First-principles data

a single Au adatom on Mo(110) under 1.5% of biaxial compression by r2SCAN+rVV10 → shortest distance to an Mo atom at the most stable adsorption site 2.67 Å, elevation above the unadsorbed surface's outermost atom at the energetically lowest site 2.12 Å, net Bader charge at the lowest-energy adsorption site -0.55 e, adatom local spin magnetic moment, magnitude, by Hirshfeld analysis at the energetically most favorable site 0.00 μB